DFT results

Bi2HgO4 (P21/c, no. 14) by r²SCAN+D4 => E_f -1.0 eV/atom
Re3Pd (P63/mmc, no. 194), ISPIN = 1 by DFT-r2SCAN => atomic volume 15 Å^3/atom
TiIrGe (Pnma, no. 62), (210) facet by DFT-r2SCAN => WF 4.6 eV
Bi2MgTiO6 (R3), (01-12) surface by DFT-r2SCAN => surface energy γ 0.7 J/m2